{"compound": "a-SiO2 with 4.1 OH/nm²", "system": "reaction O-H* + O-Cu(acac)* → (O)2Cu* + Hacac (later ligand exchange; following O-H* + Cu(acac)2 → O-Cu(acac)* + Hacac; the grafted Cu is bonded to one O and one OH of the surface), 1.45 nm² surface cell", "method": "r²SCAN+rVV10", "remark": "one patch of a glass that a learned potential made", "d(H–O) at the TS (bond formed) [Å]": 1.23, "d(Cu–O) at the TS (bond formed) [Å]": 2.01, "d(O–H) at the TS (bond cleaved) [Å]": 1.16, "transition-state interatomic distance of the Cu–O bond broken in the reaction, smaller of two values [Å]": 1.90, "R(Cu-O) in the transition-state geometry, longer of the two bonds broken [Å]": 2.75, "lower bound on the magnitude of the imaginary frequency at the transition state [cm⁻¹]": 218}
{"compound": "β-Si3N4(0001) with 6.0 NH2 and 6.0 NH per nm²", "system": "reaction N-H* + Ge(OMe)4 → N-Ge(OMe)3* + MeOH (first ligand exchange), 1.50 nm² cell", "method": "r²SCAN+rVV10", "TS bond length of the new H-O bond [Å]": 1.24, "TS bond length of the new Ge-N bond [Å]": 1.91, "TS bond length of the scissile N-H bond [Å]": 1.26, "TS bond length of the scissile Ge-O bond [Å]": 2.19, "transition-state ν_imag (lower bound) [cm⁻¹]": 976}